| compound | space group | system | theory | remark | result |
|---|---|---|---|---|---|
| LaPt3Sn | No. 3 | Ga replacing Sn, substitution level 1/6 | DFT-r2SCAN | - | substitutional energy -0.32 eV |
| La2Ir2Pt2P3(100) surface | No. 119 | film 6.1 angstroms in thickness | r2SCAN+SOC | - | work function 3.98 eV |
| TiAg4 | No. 87 | - | DFT-PBEsol | without LO-TO splitting | highest-frequency Γ mode without LO–TO splitting 216 cm⁻¹ |
| Nb2Se(100) surface | No. 12 | film 13.9 angstroms in thickness | DFT-r2SCAN | - | average DOS within approximately ±0.2 eV of the Fermi level 0.465 states/eV per atom |
| ordered Sn0.375Ge0.5625Si0.0625 | No. 8 | neutral Ge vacancy (site 9 of 9), 32-site supercell, all Δμ = 0 relative to the elemental phases | DFT-PBEsol | doubtful: it relaxed to a cell whose proportions differ from the given one's by over 8% | formation energy 1.32 eV |
| WCr2 | No. 139 | - | DFT-r2SCAN | - | average volume per atom 12.9 Å^3/atom |
| ordered In0.75Al0.25Sb | No. 121 | Ga replacing In (site 2 of 2), substitution level 1/12 | PET-MAD-S 1.6+D3(BJ) (machine-learned potential) | - | substitutional energy 0.05 eV |
| TaNbWMo | P4mm | (110) surface, 11.3 Å film | TM | doubtful: it includes the strain energy of another functional's geometry | surface formation energy 3.21 J m-2 |